Computed values

Crystal & Symmetry & Case & Theory & Remark & Result \\
\hline
ordered AlSi$_{0.25}$Ge$_{0.75}$P & Cm, no. 8 & -2% isotropic strain within the (001) plane & MACE-MPA-0+D3(BJ) (machine-learned potential) & - & energy relative to the unstrained cell 8.882 meV/atom; mean in-plane stress, positive in tension -3.440 GPa \\
Re$_{5}$V$_{3}$ & P4/mmm, no. 123 & - & r²SCAN & - & density of states within about 0.2 eV of the Fermi level 0.712 states/eV per atom \\
ordered Mg$_{1.5}$Zn$_{0.5}$SiO$_{4}$ & Cm, no. 8 & [001] axis strained by +3%, remaining dimensions unchanged & MACE-MPA-0 (machine-learned potential) & - & energy relative to the unstrained cell 7.803 meV/atom; uniaxial stress, positive in tension 8.822 GPa \\
HfSc$_{2}$In & P4/mmm, no. 123 & - & PET-MAD-S 1.6 (machine-learned potential) & doubtful: it relaxed to a cell whose proportions differ from the given one's by over 8% & volume 23 Å³/atom \\
YLaSbTe & R3m, no. 160 & - & MACE-MPA-0 (machine-learned potential) & - & lowest optical phonon at the zone centre (negative if imaginary) 96.62 cm⁻¹ \\
ordered Sn$_{0.25}$Si$_{0.75}$ & P$\bar{3}$m1, no. 164 & with the lattice vectors of GeSi$_{3}$ & r²SCAN & - & mean distance to the nearest neighbour 2.324 Å; mean distance from the Sn site to its 4 nearest neighbours 2.453 Å \\
Al$_{2}$Ru$_{3}$Ta & Cmmm, no. 65 & - & rev-vdW-DF2 & - & volume 14 Å³/atom \\
CdK$_{2}$RbCsAs$_{2}$ & R3m, no. 160 & - & PBEsol & without LO-TO splitting & highest zone-center phonon 257 cm-1 \\